HSE06 on r2SCAN geometries gives an In atom (bonded to 5 O; 2.78 Å from the defect) at interstitial H (charge +1; as a hydroxyl; nearest metals In at 2.5 Å, Ga at 2.6 Å, In at 2.7 Å, In at 2.7 Å and In at 2.8 Å) in amorphous In-Ga-Zn oxide (In:Ga:Zn = 3:1:1) (remark: such values missed their lab check, which had only other elements; a learned potential made the glass) a C_Q(¹¹⁵In) of -353 MHz.

PBEsol gives the band of the antisymmetric P-H stretch of PH2 bonded to Si (one mode per cell) at the reacting site after the step PH3(g) → PH2* + H* (at two neighbouring top atoms (bare Si and bare Si)) on otherwise H-covered Si(111) (1.2 nm² cell) (remark: the product may have lower forms) a ν̃_harm of 2303 cm⁻¹.